Calculated properties

| Formula | Symmetry | System | Theory | Result |
|---|---|---|---|---|
| PdCoO2 delafossite | - | ruthenium replacing palladium (RuPd), 1/7 substitution | TM | density of states within about 0.4 eV of the Fermi level 0.305 states/eV per atom; spin polarisation near the Fermi level -27.37 %; net spin moment of the cell 1.351 μB |
| Y2SnC | R-3m | - | HSE | density of states within about 0.4 eV of the Fermi level 0.227 states/eV per atom |
| BaNiRuGe2 | I-4m2 | neutral ruthenium antisite on the nickel site (RuNi), periodic cell with 25 atoms | HSE | density of states within about 0.4 eV of the Fermi level 0.294 states/eV per atom |
| A15 Mo3Ir | - | hafnium replacing molybdenum (HfMo), 1/24 substitution | MS-PBEl | density of states within about 0.4 eV of the Fermi level 1.053 states/eV per atom |